| Compound | Space group | Method | Remark | Energy of mixing from PdPt3Ge2 and NiPt3Ge2 in the Pmc21 structure [meV/atom] |
|---|---|---|---|---|
| NiPdPt<sub>6</sub>Ge<sub>4</sub> (nickel palladium platinum germanide) | Pm | DFT-LDA | doubtful: it includes the strain energy of another functional's geometry | 4.580 |